Calculated properties

Sc<sub>4</sub>SiTe<sub>3</sub> in P2/c by Meep, on r2SCAN+rVV10 → wire-grid polarizer extinction ratio at 365 nm 22.4 dB, wire-grid transmittance T at λ = 365 nm 68 %
Li<sub>2</sub>AuSn in F-43m, wavelength: 633, thickness: 10 by PBEsol, from the optical spectrum → free-carrier plasma frequency ω<sub>p</sub> 6.75 eV
Li<sub>2</sub>MnSiS<sub>4</sub> in I-4 by derived from Berry phases under strain for piezoelectricity (r2SCAN, with HSE06's ε∞) → piezoelectric sensing figure of merit of a clamped film 3.7 GV/m
CuCd2BS4 in I-4 by r²SCAN → B<sub>0</sub> 83 GPa
Sc5Si2Sb2 in Cmce by r²SCAN → magnetic moment per atom 0.0 μB/atom
CuGa<sub>2</sub>AsTe<sub>2</sub> in I-4m2, (001) surface plane by r2SCAN+rVV10 (remark: may be polar) → specific surface energy 1.1 J/m^2
Sm<sub>2</sub>Ru in Pnma by r²SCAN (remark: 4f levels left out) → calculated bandgap 0.0 eV
CdZn<sub>2</sub>Se<sub>3</sub> in Cc by ensemble Monte Carlo (on r2SCAN's valleys corrected by HSE06) → electron velocity roll-off from the peak field E<sub>p</sub> to 2E_p 35 %, peak electron drift velocity 1.86 10⁷ cm/s, E-field to attain 90% of max. electron velocity 21 kV/cm, Monte Carlo electron mobility along the field 940 cm²/(V s), field strength at which the electron drift velocity v<sub>d</sub> peaks 26 kV/cm, average electron energy at 100 kV/cm 1.367 eV